Computed values

the reaction Hf(NH2)F2* → HfF2* + NH2* on Hf/N-terminated HfN(100) / harmonic transition-state theory on optB88-vdW//rev-vdW-DF2 (remark: the same calculation in rev-vdW-DF2 missed its lab check on barriers) / decadic logarithm of the forward rate coefficient in s⁻¹ at 200 °C 1.4 / decadic logarithm of the forward rate coefficient in s⁻¹ at 300 °C 3.4 / decadic logarithm of the forward rate coefficient in s⁻¹ at 400 °C 4.7 / log10 of the site-normalized backward rate constant in s⁻¹ at unit coverages, 300 °C 9.0
reaction Ru(Me-amd)2(CO)2* → Ru(Me-amd)2(CO)* + CO* on Ru(10-15) precovered with 5.9 CO per nm², 1.69 nm² cell, Me-amd: N,N'-dimethylacetamidinate / harmonic transition-state theory on r2SCAN+rVV10//rev-vdW-DF2 (remark: the same calculation in rev-vdW-DF2 missed its lab check on clean surfaces' barriers; the saddle has no imaginary mode on a rigid slab; may be too fast, as any rise to the separated fragments isn't counted) / decadic logarithm of the forward rate coefficient in s⁻¹ at 200 °C 5.5 / decadic logarithm of the forward rate coefficient in s⁻¹ at 300 °C 6.8 / decadic logarithm of the forward rate coefficient in s⁻¹ at 400 °C 7.6